GGA-PBE predicts that SrRuO<sub>3</sub> in C2/m (under biaxial strain of +2% in the (100) plane) has a length of lattice vector a of 9.658 angstrom, a lattice constant b of 5.724 angstrom, a unit-cell edge length c of 8.065 angstrom, a mass density of 5.923 g/cm3, a mean distance to the closest neighbouring atom of 2.136 angstrom and a shortest Ru–neighbor distance in the first coordination shell of 1.952 angstrom. As measured, unstrained SrRuO3 (orthorhombic, Pnma) has a density of 6.484 g/cm³.